Computed values

Q: What does transition-state theory on HSE06-D3(BJ)//r2SCAN+rVV10 give for the reaction C4H7O2* + H* → nPrCOOH at a full inhibitor layer of butanoic acid (bound by nPrCOOH + OH* → C4H7O2* + H2O; 4.5 per nm²) on amorphous Al2O3 with 7.2 OH per nm² (1.11 nm² cell) (remark: r2SCAN+rVV10 missed its lab check on layers' densities and losses; one patch of a glass that a learned potential made; the slab has a lower form)?
A: The Arrhenius activation energy for the forward reaction (250 °C) is 1.23 eV, the log10 of the forward rate constant in s⁻¹ at 250 °C is 1.4 and the log10(k_rev/s⁻¹) at 250 °C is 10.4.

Q: What does transition-state theory on HSE06-D3(BJ)//r2SCAN+rVV10 give for the reaction C6H12BO3* + H* → C6H13BO3 at a full inhibitor layer of pinacolborane (bound by HBpin + H* → BC6H12O2* + H2; 3.3 per nm²) on amorphous HfO2 surface with an OH density of 6.7 nm⁻² (1.19 nm² cell) (remark: r2SCAN+rVV10 missed its lab check on layers' densities and losses; one patch of a glass that a learned potential made)?
A: The Arrhenius activation energy for the forward reaction (250 °C) is 1.20 eV, the log10 of the forward rate constant in s⁻¹ at 250 °C is 1.4, the log10(k_rev/s⁻¹) at 250 °C is 9.7, the Ea for desorption of the gaseous product (Arrhenius, 250 °C) is 1.26 eV and the log10(k_des/s⁻¹) of the gaseous product at 250 °C is 6.6.